Calculated properties

PET-OMat-S (machine-learned potential) run on Al₂CS (P4̄m2) finished: arithmetic mean of the Voigt and Reuss shear moduli = 67.00 GPa, Hill-averaged Young's modulus = 167.5 GPa, elastic stiffness c11 = 239.9 GPa, elastic stiffness c12 = 20.93 GPa, elastic stiffness c13 = 75.02 GPa, elastic stiffness c33 = 183.0 GPa
PET-MAD-S 1.6+D3(BJ) (machine-learned potential) run on In₃GaP₂Sb₂ (Cm) finished: arithmetic mean of the Voigt and Reuss shear moduli = 27.80 GPa, Hill-averaged Young's modulus = 71.43 GPa, VRH Poisson's ratio = 0.285, HV (empirical estimate) = 4.198 GPa, longitudinal sound velocity vl (polycrystalline) = 4.165 km/s, aggregate shear-wave velocity VS = 2.286 km/s
PET-OMAD-S (machine-learned potential) run on W₂P₃ (C2/m) finished: arithmetic mean of the Voigt and Reuss shear moduli = 95.19 GPa, Hill-averaged Young's modulus = 234.9 GPa, VRH Poisson's ratio = 0.234, longitudinal sound velocity vl (polycrystalline) = 5.223 km/s, aggregate shear-wave velocity VS = 3.078 km/s, ΘD (elastic) = 409.7 K
MEAM (force field) run on TiNiAl6 (C2) finished: arithmetic mean of the Voigt and Reuss shear moduli = 42.95 GPa, Hill-averaged Young's modulus = 115.1 GPa, Γ-point frequency of the computational cell's topmost phonon branch = 395.4 cm⁻¹, VRH Poisson's ratio = 0.340, longitudinal sound velocity vl (polycrystalline) = 6.956 km/s, aggregate shear-wave velocity VS = 3.425 km/s